SrPd7 (space group Fm-3m, #225) was studied in SevenNet-l3i5 (machine-learned potential), where its lowest optical phonon at the zone centre (negative if imaginary) equals 70.66 cm⁻¹.
CsKLi4AsP (space group Pmm2, #25) was studied in PET-MAD-S 1.6+D3(BJ) (machine-learned potential), where its lowest optical phonon at the zone centre (negative if imaginary) equals 63.38 cm⁻¹.
hexagonal La2O3 (space group P-3m1) was studied in r2SCAN+D3(BJ), where its lowest optical phonon at the zone centre (negative if imaginary) equals 104.1 cm⁻¹, its mean electronic relative permittivity equals 4.465, its long-wavelength refractive index (mean over directions) equals 2.113 and its birefringence (extraordinary less ordinary index) equals -0.026. In experiments on it, the electronic permittivity is 4 (from refractive index squared) and the refractive index is 2.03 (at 589 nm, only one index listed).
FrYSe2 (space group R-3m, #166) (+0.8% [11-20] uniaxial strain) was studied in GGA-PBEsol, where its lowest optical phonon at the zone centre (negative if imaginary) equals 48.39 cm⁻¹.